Calculated properties

the AuIn2 (100) surface in #11 (outermost layer In, subsurface In and Au) was studied in r2SCAN, where its E_vac − E_F equals 4.0 eV.
Within r2SCAN, the A15 Ta3Au (211) surface (outermost layer Ta, subsurface TaAu) is found to have an E_vac − E_F of 4.1 eV.
the WCoP2 (0001) surface in #194 (outermost layer Co, subsurface P) was studied in r2SCAN, where its E_vac − E_F equals 4.4 eV.
Within r2SCAN, the Sc3IrGa3Si2 (10-11) surface in #189 (outermost layer Sc, subsurface Ga) is found to have an E_vac − E_F of 3.3 eV.
the A15 V3Sb (110) surface (outermost layer V, subsurface V and V) was studied in r2SCAN, where its E_vac − E_F equals 3.7 eV.
the YbCu4Cd (111) surface in #216 (outermost layer half a layer of Cd, subsurface 3 Cu) was studied in r2SCAN, where its E_vac − E_F equals 3.9 eV.
the Heusler Co2TiGa (111) surface (outermost layer half a layer of Co, subsurface Ga) was studied in r2SCAN, where its E_vac − E_F equals 4.2 eV.
The (100) surface of YScIr2 in P4/mmm (ending in YSc over 2 Ir) was studied in r2SCAN, where its E_vac − E_F equals 3.5 eV.
Within r2SCAN, the quadruple perovskite LaCu3Ru4O12 (110) surface (outermost layer half a layer of O, subsurface O) is found to have an E_vac − E_F of 4.8 eV.
Within r2SCAN, the SrV6O11 (10-11) surface in #194 (outermost layer half a layer of O, subsurface V and VO4) is found to have an E_vac − E_F of 4.4 eV.
Within r2SCAN, the V3Al2C (100) surface in #213 (outermost layer Al, subsurface V) is found to have an E_vac − E_F of 4.3 eV.
Within r2SCAN, the Ta3Zn2N (111) surface in #213 (outermost layer Zn, subsurface Ta3N) is found to have an E_vac − E_F of 4.0 eV.
the Sr2Sb (101) surface in #139 (outermost layer Sr, subsurface Sr and Sb) was studied in r²SCAN+rVV10, where its E_vac − E_F equals 2.3 eV.
Within r2SCAN, the (20-1) surface of Sc8Te3 in C2/m (ending in Te (out of ScTe) over ScTe) is found to have an E_vac − E_F of 3.8 eV.
Within r2SCAN, the TbV4Fe8 (101) surface in #139 (outermost layer Fe, subsurface V) is found to have an E_vac − E_F of 4.2 eV.
Within r2SCAN, the AlTi3N4 (110) surface in #221 (outermost layer half a layer of Ti2N2, subsurface AlTiN2) is found to have an E_vac − E_F of 2.4 eV.
Within r2SCAN, the LaFeRhGe2 (001) surface in #119 (outermost layer half a layer of La, subsurface Ge) is found to have an E_vac − E_F of 2.2 eV.
Within r2SCAN, the Y5Mg4Al (001) surface in #123 (outermost layer Y, subsurface Al) is found to have an E_vac − E_F of 3.3 eV.
Within r2SCAN, the Ti8S3 (100) surface in #12 (outermost layer S, subsurface Ti, Ti and S) is found to have an E_vac − E_F of 3.6 eV.
the Rh5Al6 (001) surface in #71 (outermost layer Rh, subsurface RhAl2) was studied in r2SCAN, where its E_vac − E_F equals 4.7 eV.
Within r2SCAN, the Ba9In4 (110) surface in #87 (outermost layer half a layer of Ba, subsurface Ba and In) is found to have an E_vac − E_F of 2.2 eV.
the Y2PdSi3 (001) surface in #69 (outermost layer half a layer of Y, subsurface 2 Si) was studied in r2SCAN, where its E_vac − E_F equals 2.9 eV.
the HfZr3Ga2 (001) surface in #42 (outermost layer Zr, subsurface 2 Ga) was studied in r2SCAN, where its E_vac − E_F equals 3.3 eV.
Within r2SCAN, the (111) surface of CaCu3O4 in Pm-3n (ending in Cu3O4 over Ca) is found to have an E_vac − E_F of 5.4 eV.